DFT results

crystal; space group; system; functional; remark; result
β-Si3N4; P6_3/m; carbon atom occupying a silicon lattice site (CSi), charge +1, spin 1/2, about Cs symmetry, nucleus: N with 3 Si at 1.73 to 1.75 Å, 2.77 Å from the atom with the most spin, mean of 2 alike; PBEsol on HSE06 geometries; -; "¹⁴N isotropic hyperfine coupling constant 5.30 MHz; ¹⁴N dipolar HFCC A_dip (A∥ = A_iso + 2A_dip) 5.02 MHz; ¹⁴N quadrupole coupling constant e²qQ/h -1.53 MHz; spin density integrated over the atom's Voronoi cell 0.093 electrons"
wurtzite GaN; -; cobalt atom occupying a gallium lattice site (CoGa), charge 0, spin 2, about Cs symmetry, nucleus: N with 3 Ga at 1.94 to 1.95 Å and 1 Co at 1.96 Å, 1.96 Å from the atom with the most spin, mean of 3 alike; DD-PBE0 on HSE06 geometries; -; "¹⁴N isotropic hyperfine coupling constant 6.93 MHz; ¹⁴N dipolar HFCC A_dip (A∥ = A_iso + 2A_dip) 1.58 MHz; ¹⁴N quadrupole coupling constant e²qQ/h -0.38 MHz; spin density integrated over the atom's Voronoi cell 0.197 electrons"
wurtzite AlN; P6_3mc; carbon at an interstitial site (C_i), charge 0, spin 1, about Cs symmetry, nucleus: N with 4 Al at 1.86 to 1.90 Å, 2.98 Å from the atom with the most spin, mean of 2 alike; r2SCAN on HSE06 geometries; "the ground state is unsure; in a test radical the isotropic part was over 25% off the all-electron value"; "¹⁴N isotropic hyperfine coupling constant 5.14 MHz; ¹⁴N dipolar HFCC A_dip (A∥ = A_iso + 2A_dip) 0.84 MHz"